First-principles data

compound, space group, theory, "computed band gap by G0W0, before the exciton [eV]"
CsBi2F7, Pmmn, "G₀W₀@r²SCAN, before the exciton", 6.90
beta-Ca2SiO4, -, "G₀W₀@r²SCAN, before the exciton", 7.84
KLuO2, R-3m, "G₀W₀@r²SCAN, before the exciton", 6.17
tetragonal BiOBr, -, "G₀W₀@r²SCAN, before the exciton", 3.54